1. Ba3N (space group P-31m, #162): DFT-PBE DOS near EF (about ±0.4 eV) 0.868 states/eV per atom
2. Rh3Pb2Se2 (space group R-3m): DFT-PBEsol DOS near EF (about ±0.4 eV) 0.494 states/eV per atom
3. Ta2MoWS8, two-dimensional structure: WC DOS near EF (about ±0.4 eV) 0.421 states/eV per atom
4. cubic Laves phase MgZn2, Sc dopant on a Mg site (Sc_Mg), 1 in every 8 substituted: SCAN DOS near EF (about ±0.4 eV) 0.293 states/eV per atom
5. nickel monoboride (space group Cmcm, #63), neutral B monovacancy (V_B), 24-atom simulation cell: DFT (LDA) DOS near EF (about ±0.4 eV) 0.348 states/eV per atom
6. GeSi3C3Sn (space group Pmm2, #25): r2SCAN+rVV10 DOS near EF (about ±0.4 eV) 0.083 states/eV per atom
7. PdNiGaAs (space group Pmn2_1, #31), Ag dopant on a Pd site (Ag_Pd), 1 in every 8 substituted: DFT-r2SCAN DOS near EF (about ±0.4 eV) 0.339 states/eV per atom
8. MnFe2Co4Ni5 (space group Pmmm, #47): DFT-r2SCAN DOS near EF (about ±0.4 eV) 0.677 states/eV per atom, spin polarisation near the Fermi level -52.63 %, highest spin moment of any atom 3.203 μB
9. pentatitanium trisilicide (space group P6_3/mcm, #193): DFT-PBEsol DOS near EF (about ±0.4 eV) 0.688 states/eV per atom
10. TiNbSi4 (space group F222, #22), Zn dopant on a Si site (Zn_Si) (14-fold site), Zn doping level: 4.17%: DFT-PBEsol DOS near EF (about ±0.4 eV) 0.282 states/eV per atom
11. Hf2Ta3C5 (space group R-3m, #166), O dopant on a C site (O_C) (site 2 of 3), O doping level: 6.67%: DFT-PBEsol DOS near EF (about ±0.4 eV) 0.255 states/eV per atom
12. B3N2P (space group P3m1, #156), neutral B monovacancy (V_B) (next to 4 N), 24-atom simulation cell: optB86b-vdW (remark: doubtful) DOS near EF (about ±0.4 eV) 0.113 states/eV per atom
13. yttrium monoselenide (space group Immm, #71): DFT-PBEsol DOS near EF (about ±0.4 eV) 0.473 states/eV per atom, Drude plasma energy ħω_p averaged over directions 6.531 eV, directionally averaged resistivity–mean free path product 10.47 10⁻¹⁶ Ω m²
14. vanadium aluminum carbide MAX phase, Cl dopant on a C site (Cl_C), Cl doping level: 12.5%: DFT-PBE DOS near EF (about ±0.4 eV) 0.618 states/eV per atom
15. HfPtSe3Te (space group Pm, #6): rev-vdW-DF2 DOS near EF (about ±0.4 eV) 0.247 states/eV per atom
16. Al2Cu (space group C2/m, #12): DFT-r2SCAN (remark: doubtful) DOS near EF (about ±0.4 eV) 0.320 states/eV per atom